crystal, system, method, remark, ground-state Bader charge of Ru [e], "Bader charge on Ru in the core-hole state, including the charge of the hole [e]"
clean Ru(0001), "surface Ru atom (bonded to 9 Ru, and to C of the adsorbate; 0.1 Å above the adsorbate-free surface's top heavy atom; one of 2 alike) beside the adsorbed product of the step W(CO)5* → W(CO)4* + CO* (earlier: W(CO)6 dissociates at its bond to CO), coverage 0.99 per nm²", r2SCAN on r2SCAN+rVV10 geometries, the product may have lower forms, 0.08, -0.22